DFT results

* trigonal Li5In4 (P-3m1), (10-10) facet, slab thickness = 8.2 Å: DFT-LDA (remark: doubtful: the cells may differ in a second way, such as a distortion that only some of them made, so their differences needn't come from the stated change) WF 3.17 eV
* Pt2CdGa3 (Pn-3m): PET-OMAD-S (machine-learned potential) bulk modulus K 115 GPa
* monoclinic Ga5AsSb4 (Cm): GGA-PBEsol cell parameter a 14.12 angstrom, b-axis length 4.269 angstrom, lattice parameter c 10.43 angstrom, theoretical density 5.537 g/cc, mean nearest-neighbour distance 2.572 angstrom, β (conventional cell) 119.6 deg
* rhombohedral Al2PAs (R3m), (11-20) facet, slab thickness = 3.9 Å: GGA-PBEsol surface energy σ 0.72 J/m²